Q: What does r2SCAN+rVV10 give for 1T'-tungsten(IV) telluride (space group P2_1/m, monoclinic)?
A: The absorptive part of the interband relative permittivity at 0.5 eV is 13, the absorptive part of the interband relative permittivity at 0.75 eV is 11, the absorptive part of the interband relative permittivity at 1 eV is 10, the absorptive part of the interband relative permittivity at 1.25 eV is 9.9, the absorptive part of the interband relative permittivity at 1.5 eV is 10 and the absorptive part of the interband relative permittivity at 2 eV is 6.9.

Task: estimate the r2SCAN meta-GGA result for Ti6BiSb (space group Amm2, orthorhombic).
Answer: n(Sb 5s) per atom summed over filled states 1.5, centre of gravity of the occupied Sb 5s states with respect to the Fermi energy -10.71 eV, n(Sb 5p) per atom summed over filled states 3.8 and centre of gravity of the occupied Sb 5p states with respect to the Fermi energy -4.14 eV